First-principles data

Within r2SCAN+rVV10, CrGa31Sb24As8 (Cm) is found to have a calculated density of 5.54 g/cm³, an energy relative to competing phases of 36 meV per atom, an atomisation energy per atom of 3.19 eV per atom and a density of states at the Fermi level of 0.03 per eV per atom. BeNi7C32O32 (R3) was studied in r2SCAN, where its electronic part of the relative permittivity at the r²SCAN level equals 2.64. Within r2SCAN+rVV10, the (20-1) surface of Ba2PtSb2 (C2/m) is found to have a work function of 3.20 eV. Within r2SCAN, Sc2O2(SeO3) (P21/c) is found to have a bulk modulus K of 94 GPa.